[DFT-PBEsol] HfFeBC in P4/nmm, +4.5% biaxial strain in the (001) plane, other dimensions held (remark: not the ground state): nearest-neighbor distance averaged over all atoms = 1.853 Å, minimum first-shell distance around Hf = 2.183 Å, distance from Hf to its farthest first-shell neighbor = 2.436 Å
[DFT (LDA)] MoRuCo4 in F-43m (remark: doubtful): mean atomic volume = 11 Å³/atom
[SevenNet-0 (machine-learned potential)] InAu2Al2P5 (indium gold aluminum phosphide) in C222_1, orthorhombic: E_form = -0.2 eV atom⁻¹
[DFT-PBEsol] Sc-Zn-Au-Ag compound Sc4ZnAuAg6 in I4mm, tetragonal: E_form = -0.4 eV atom⁻¹
[SevenNet-l3i5 (machine-learned potential)] Cd4OS3 in Pmn2_1, orthorhombic, +3% [100] uniaxial strain, lateral dimensions fixed: total energy per atom referenced to zero strain = 5.463 meV atom⁻¹, σ (uniaxial, tension positive) = 2.447 GPa
[DFT-r2SCAN] Ag-In-Sn compound Ag8InSn2 in C2/m, monoclinic: mean atomic volume = 19 Å³/atom
[MACE-MPA-0 (machine-learned potential)] CdCuO2 (cadmium copper oxide) in I-42d, tetragonal: E_form = -0.8 eV atom⁻¹
[r²SCAN+D3(BJ)] ScAlSb2 (scandium aluminum antimonide) in P6_3mc, hexagonal: theoretical density = 4.721 g/cm^3, nearest-neighbor distance averaged over all atoms = 2.677 Å, unit cell dimension a = 4.229 Å, unit cell dimension c = 14.33 Å, ⟨dNN⟩ (Sc site, 3-fold coordination) = 2.851 Å
[DFT-r2SCAN] Nb6C5S in P-31m, trigonal: electronic density of states near the Fermi level (within about 0.4 eV) = 0.452 states/eV per atom
[DFT-PBEsol] Ta-Zn-Ga compound TaZnGa2 in P4/mmm, tetragonal: E_form = -0.1 eV atom⁻¹
[DFT-PBEsol] Fe-Au compound Fe7Au9 in I4/mmm, tetragonal (remark: not the ground state): net magnetic moment μ = 0.2 μB/atom
[DFT-HSE06] Ge2H6Zn in P21/c: theoretical band gap = 3.3 eV
[DFT-PBEsol] Nb-W-Cr compound NbW4Cr5 in P4/mmm, tetragonal: mean atomic volume = 14 Å³/atom
[GLLB-SC] GaAl2P3 (gallium aluminum phosphide) in P3m1, trigonal, +1.6% [0001] uniaxial strain, lateral dimensions fixed: theoretical band gap = 2.6 eV
[AM05] SrI2 in P63/mmc: E_form = -1.9 eV atom⁻¹ [lab value: SrI2 (orthorhombic, Pbca): formation enthalpy -568 kJ/mol]
[HSE06+D3(BJ)] As4Se2S3 in C2/c, monoclinic (remark: doubtful): direction-averaged hole mass mh (harmonic mean) = 0.661 m0
[DFT-r2SCAN] Al2STe2 in Imm2, orthorhombic: compression modulus = 26 GPa
[DFT-r2SCAN] CuZnP2O7 in C2/m, monoclinic (remark: not the ground state): net magnetic moment μ = 0.1 μB/atom
[DFT-PBEsol] C14H24Si2 in C2/m, monoclinic, under 1.5 GPa: theoretical band gap = 4.4 eV
[BLYP] Zr2W2N3 (zirconium tungsten nitride) in C2/m, monoclinic, uniaxial [100] strain of +1.6%: electronic density of states near the Fermi level (within about 0.2 eV) = 0.256 states/eV per atom
[DFT-PBEsol] Ca2Fe2Pb2C (calcium iron lead carbide) in C2/m, monoclinic: E_form = -0.1 eV atom⁻¹
[DFT-r2SCAN] Nb-Pt-Cu compound NbPtCu4 in F-43m, cubic, biaxially strained by +2.4% in the (001) plane: electronic density of states near the Fermi level (within about 0.2 eV) = 0.574 states/eV per atom, total energy per atom referenced to zero strain = 14.38 meV atom⁻¹, avg. in-plane stress (+ = tension) = 7.387 GPa
[PET-MAD-S 1.6 (machine-learned potential)] Hf-Ir-In compound HfIrIn5 in P4/mmm, tetragonal (remark: without LO-TO splitting): maximum zone-center phonon frequency (no LO-TO splitting) = 182 1/cm
[PBE0] LaTiNO2 in I2_12_12_1, orthorhombic: theoretical band gap = 3.0 eV
[DFT-r2SCAN] Nb-Fe-Ni compound Nb2Fe3Ni4 in C2/m, monoclinic: net magnetic moment μ = 0.9 μB/atom
[DFT-PBEsol] Sc3Ga2N5 in I-4m2, on the lattice of In3Ga2N5: arithmetic mean of the Voigt and Reuss shear moduli = 57.51 GPa, polycrystalline Young's modulus (Hill) = 150.1 GPa, c11 = 237.9 GPa, c12 = 44.17 GPa, c13 = 100.7 GPa
[r²SCAN+D3(BJ)] AgGaSTe in P3m1, trigonal: E_form = 0.0 eV atom⁻¹
[DFT-HSE06] Li8SnGeO8 in Amm2, orthorhombic: lowest photon energy hν with α ≥ 10 μm⁻¹ = 5.513 eV, R at 589 nm = 6.637 %, n at 589 nm = 1.694, imaginary part of the refractive index at 589 nm = 0.000, n at 193 nm = 1.922, imaginary part of the refractive index at 193 nm = 0.385
[PET-OMat-S (machine-learned potential)] CuGaSnSe4 (copper gallium tin selenide) in I-4, tetragonal, biaxially strained by -2% in the (001) plane: mean atomic volume = 25 Å³/atom
[LAK] RuP (ruthenium phosphide) in Pnma, orthorhombic (remark: doubtful: it includes the strain energy of another functional's geometry): E_form = -0.6 eV atom⁻¹
[r²SCAN+D3(BJ)] C12H16CdN2O8 in C2/m, at 1.5 GPa (remark: doubtful): direction-averaged hole mass mh (harmonic mean) = 3.729 m0
[PET-OMat-S (machine-learned potential)] BiTiO3 (bismuth titanium oxide) in R-3c, rhombohedral: lowest zone-center optical phonon frequency (negative if imaginary) = 34.59 1/cm